Simulation summary

We ran PBEsol on the band of the bend of OH bonded to Si (mixed with the Si-O stretch of OH bonded to Si; motion of the slab's own bonds; the 3rd highest in wavenumber of 3 such; 2 modes per cell) at the reacting site before the step O-H* + SiH3(NiPr2) → O-SiH3* + HNiPr2 on a-SiO2 with 4.1 surface OH sites per nm² (computational cell 1.5 nm² in area) (remark: such values missed their lab check in r2SCAN+rVV10; one small patch, and a learned potential made the glass) and found that its harmonic wavenumber (intensity-weighted mean) is 843 cm-1.